TASK run on In₅P₂As₂Sb (space group C2, #5) finished: CBM effective mass = 0.06 m0